Calculated properties

Within DFT (PBEsol), Sr3Sc2Li2O5Se2 (I4/mmm) is found to have a calculated smallest direct gap of 3.154 eV.